compound  case  theory  remark  E_B(Si 2p3/2) (adsorbate-free surface E_vac = 0, calibrated to one experimental line) [eV]  Si 2p3/2 BE shift from the substrate signal [eV]  Si 2p3/2 XPS shift due to initial-state effects, measured from the substrate's own peak [eV]  final-state (screening) contribution to the Si 2p3/2 binding energy shift from the substrate line [eV]
dimerized Si(100) (2×1) with a monolayer of H, one on each dimer atom  surface Si atom (bonded to H and Si, and to 2 C of the adsorbate; 2.4 Å above the adsorbate-free surface's top heavy atom) beside reacted InMe3 (split into CH3In (on Si) and 2 × CH3 (on Si)), coverage 0.85 per nm²  r2SCAN ΔSCF on r2SCAN+rVV10 geometries  its lab check passed, but had no case like this; other products may be lower  104.85  1.00  -0.10  1.10